Simulation summary

r²SCAN+rVV10 gives Sn3O4F4 in P-1 a formation energy of -2.25 eV atom⁻¹.
r²SCAN+rVV10 predicts that Mg2NiS2O6F8 in C2/m has a formation energy of -2.19 eV atom⁻¹.
r2SCAN meta-GGA predicts that MgV3Ru4 in Im-3m has a formation energy of -0.30 eV atom⁻¹.
r2SCAN meta-GGA predicts that Li4Zn3S5 in R3m has a formation energy of -1.22 eV atom⁻¹.